Computed values

ZrPtAl (Pnma) / r2SCAN / volume 17.7 Å³ per atom
SrPb2TeO6 (R-3), gap: HSE06, wavelength: 589, thickness: 500 / an independent-particle absorption spectrum (r²SCAN, shifted to HSE06's gap) / Abbe number 23.9
monoclinic CuCsSe₃ (C2/c, #15) / r2SCAN / energy of formation -0.51 eV per atom
monoclinic Fe₂Mn₂Rb₃S₆ (C2/m, #12) / r2SCAN / net moment 0.00 μB per atom